DFT (PBE) predicts that the (11-20) NiCoRu surface (No. 156) (3.9 Å thick) has a surface energy of 2.42 J/m².

r2SCAN meta-GGA gives the (11-20) Si₂CGe surface (No. 156) (6.9 Å thick) a surface energy of 0.44 J/m².